First-principles data

r²SCAN on r²SCAN+rVV10 geometries predicts that a surface O atom (bonded to H and Si, and to Ga of the adsorbate; donating an H bond to O; 0.2 Å below the adsorbate-free surface's top heavy atom) beside intact adsorbed GaMe3 on low-cristobalite SiO2 (101) facet terminated by single silanols at 4.9/nm² (at a coverage of 0.61/nm²) has a Bader effective charge of oxygen in the ground state of -1.49 e and a Bader charge on core-ionised O, counting the hole's positive charge of -0.91 e. r²SCAN on r²SCAN+rVV10 geometries predicts that a surface O atom (bonded to 2 H and Hf; accepting an H bond from O, donating 2 H bonds to O; 1.5 Å below the adsorbate-free surface's top heavy atom) beside reacted hexafluoroacetylacetone (enol) (split into C5HF6O2 (on Hf) and H (on O)) on amorphous HfO2 with 6.7 OH groups/nm² (at a coverage of 0.84/nm²) (remark: one small patch, and a learned potential made the glass; other products may be lower) has a Bader effective charge of oxygen in the ground state of -1.36 e and a Bader charge on core-ionised O, counting the hole's positive charge of -0.84 e. r²SCAN on r²SCAN+rVV10 geometries predicts that a surface O atom (bonded to H and 2 Al, and to Hf of the adsorbate; donating 2 H bonds to O; level with the adsorbate-free surface's top heavy atom; O-Al 1.85 to 2.06 Å, O-adsorbate Hf 2.30 Å) beside the adsorbed product of the step O-HfCl3* + H2O → O-HfCl2(OH)* + HCl (earlier: HfCl4 binds at O-H and loses Cl as HCl) on hydroxylated α-Al2O3 (0001) facet with bridge-bonded OH at a surface concentration of 15.3/nm² (at a coverage of 0.73/nm²) (remark: the product may have lower forms) has a Bader effective charge of oxygen in the ground state of -1.50 e and a Bader charge on core-ionised O, counting the hole's positive charge of -0.93 e.